DFT results

La2Pt2In (P4/mbm) / r²SCAN / real part ε1 of the complex permittivity for 633 nm light: -0.23 / imaginary relative permittivity (2nk) at 633 nm: 15